| Formula | Case | Functional | Remark | Result |
|---|---|---|---|---|
| CH4 adsorbed on a bare GaAs(110) slab | undissociated, 0.74 molecules/nm² | RPBE-D3//r2SCAN+rVV10 | the same calculation in r2SCAN+rVV10 missed its lab check | binding energy to the surface (negative if bound) -0.16 eV |
| Mo(NMe2)4 adsorbed on amorphous Si2N2O with 1.7 NH2, 3.4 OH and 3.4 NH per nm² | undissociated, 0.85 molecules/nm² | ωB97M-V//r2SCAN+rVV10 | not checked against measurements; one small patch, and a learned potential made the glass; the surface is metastable, as it has a lower form | binding energy to the surface (negative if bound) -0.91 eV |
| SiH2 adsorbed on a β-Si3N4(0001) surface terminated with 6.0 NH2 nm⁻² and 6.0 NH nm⁻² | undissociated, 0.67 molecules/nm² | HSE06-D3//r2SCAN+rVV10 | not checked against measurements | binding energy to the surface (negative if bound) -1.95 eV |
| HNEtMe adsorbed on amorphous Al2O3 with 7.2 OH per nm² | undissociated, 0.90 molecules/nm² | ωB97M-V//r2SCAN+rVV10 | not checked against measurements; one small patch, and a learned potential made the glass; the surface is metastable, as it has a lower form | binding energy to the surface (negative if bound) -1.55 eV |
| Al(CH3)I2 adsorbed on the Mo(110) surface | - | RPBE//rev-vdW-DF2 | the same calculation in rev-vdW-DF2 missed its lab check; a bond is so stretched that an adsorbate may be little more than its pieces; a pose with a barely broken bond is lower; some starts fell apart, so it may be short-lived | ΔE_ads (negative for stable adsorption) -2.72 eV; formation energy relative to Al(s), CH4(g), HI(g) and H2(g) -3.96 eV |
| O adatom on a bare rutile-TiO2(110) slab | 0.87/nm² coverage | rev-vdW-DF2//r2SCAN+rVV10 | not checked against measurements; depends on the slab's thickness | binding energy to the surface (negative if bound) -2.28 eV; E_ads (vs. ½ O2) 0.80 eV |
| SiH2Cl2 adsorbed on Co/Si-terminated CoSi2(110) | - | optB88-vdW//rev-vdW-DF2 | the same calculation in rev-vdW-DF2 missed its lab check; some starts fell apart, so it may be short-lived | ΔE_ads (negative for stable adsorption) -0.50 eV; formation energy relative to HCl(g), SiH4(g) and H2(g) -2.15 eV |
| BCl3 adsorbate on a clean wurtzite ZnO(10-10) slab | undissociated, 0.75 molecules/nm² | RPBE-D3//r2SCAN+rVV10 | not checked against measurements; at best metastable, as a reacted form is lower in r2SCAN+rVV10 | binding energy to the surface (negative if bound) -2.27 eV |
| adsorbed F2 on a dried amorphous SiO2 surface having strained, exposed Si atoms and 1.4 free OH groups per nm² | undissociated, 0.69 molecules/nm² | ωB97M-V//r2SCAN+rVV10 | the same calculation in r2SCAN+rVV10 missed its lab check; one small patch, and a learned potential made the glass; the surface is metastable, as it has a lower form; at best metastable, as a reacted form is lower in r2SCAN+rVV10 | binding energy to the surface (negative if bound) -0.22 eV |
| BH3 adsorbed on bare monoclinic HfO2(-111) | coverage 0.76 per nm², intact | r2SCAN+rVV10 | not checked against measurements; counts from the monomer, though the vapour can be largely dimers | binding energy to the surface (negative if bound) -2.40 eV |
| HNEtMe adsorbed on bare NiSi(010), in the setting Pnma, whose b is the shortest axis | undissociated, 0.89 molecules/nm² | vdW-DF2 | not checked against measurements; the thin slab distorts; the surface is metastable, as it has a lower form | binding energy to the surface (negative if bound) -1.04 eV |
| SiI3CH3 adsorbed on the Si-terminated HfSi(210) surface (b < c < a) | - | optB88-vdW//rev-vdW-DF2 | the same calculation in rev-vdW-DF2 missed its lab check; an adsorbate has partly split; some starts fell apart, so it may be short-lived | ΔE_ads (negative for stable adsorption) -2.44 eV; formation energy (gas-phase reference states: CH4, SiH4, HI, H2) -4.45 eV |
| Ru(PhEt)(chd) adsorbed on Ru(10-15) | PhEt: ethylbenzene, chd: 1,3-cyclohexadiene | r2SCAN+rVV10//rev-vdW-DF2 | the same calculation in rev-vdW-DF2 missed its lab check; a bond is so stretched that an adsorbate may be little more than its pieces; some starts fell apart, so it may be short-lived | ΔE_ads (negative for stable adsorption) -6.22 eV; formation energy E_f with respect to solid ruthenium and gaseous CH4 and H2 10.45 eV |
| octafluorocyclobutane adsorbed on a free monolayer of WSe2 | undissociated, 0.66 molecules/nm² | rev-vdW-DF2//r2SCAN+rVV10 | not checked against measurements | binding energy to the surface (negative if bound) -0.27 eV |
| atomic I adsorbed on Al/Ni-terminated NiAl(110) precovered with 3.2 I per nm² | periodic surface cell of 0.94 square nanometres | r2SCAN+rVV10//rev-vdW-DF2 | the same calculation in rev-vdW-DF2 missed its lab check on clean surfaces | ΔE_ads (negative for stable adsorption) -2.97 eV; weakening of adsorption relative to the clean surface (positive if weaker) -0.07 eV |
| NH3 adsorbed on bare 4H-SiC(11-20) | coverage 0.93 per nm², intact | RPA@PBEsol//r2SCAN+rVV10 | this method missed its lab check | binding energy to the surface (negative if bound) -2.18 eV |
| Mo(CO)6 adsorbed on Cl-terminated Si(100)-(2×1) with one Cl per dimer atom | undissociated, 0.85 molecules/nm² | RPA+rSE@PBEsol//r2SCAN+rVV10 | not checked against measurements | binding energy to the surface (negative if bound) -0.31 eV |
| CH4/m-ZrO2(-111) (clean surface) | undissociated, 0.75 molecules/nm² | RPBE-D3//r2SCAN+rVV10 | - | binding energy to the surface (negative if bound) -0.22 eV |
| CH4 adsorbed on the TiSi2 (131) facet terminated by silicon and titanium (C54 structure, a axis shortest, c axis longest) | - | rev-vdW-DF2 | this method missed its lab check | ΔE_ads (negative for stable adsorption) -0.44 eV |
| Cu(dmap)2 adsorbed on Al-terminated θ-CuAl2(001) precovered with 3.8 CH3 per nm² | 1.83 nm² cell, dmap: 1-dimethylamino-2-propoxide | optB88-vdW//rev-vdW-DF2 | the same calculation in rev-vdW-DF2 missed its lab check on clean surfaces; the surface itself rearranges; the layer rearranges into a higher form than its reference, and a lower one may exist; the search may have missed a lower arrangement of the layer | ΔE_ads (negative for stable adsorption) -4.85 eV |
| InMe3 adsorbed on diamond(100)-(2×1), with one H on each dimer atom | undissociated, 0.99 molecules/nm² | HSE06-D3//r2SCAN+rVV10 | not checked against measurements | binding energy to the surface (negative if bound) -0.55 eV |
| dicobalt hexacarbonyl tert-butylacetylene adsorbed on amorphous InGaZnO4 with 6.9 OH per nm² | undissociated, 0.43 molecules/nm² | r2SCAN+rVV10 | not checked against measurements; one small patch, and a learned potential made the glass; the surface is metastable, as it has a lower form | binding energy to the surface (negative if bound) -1.02 eV |
| HF* on the Si-terminated hexagonal MoSi2(10-11) surface | - | r2SCAN+rVV10//rev-vdW-DF2 | the same calculation in rev-vdW-DF2 missed its lab check | ΔE_ads (negative for stable adsorption) -0.26 eV |
| CoCp2 adsorbed on bare AlN(10-10) | undissociated, 1.08 molecules/nm² | ωB97M-V//r2SCAN+rVV10 | not checked against measurements; partly dissociated, with a bond stretched by over 18%; a dense layer's value rather than a lone molecule's; at best metastable, as a reacted form is lower in r2SCAN+rVV10 | binding energy to the surface (negative if bound) -1.84 eV |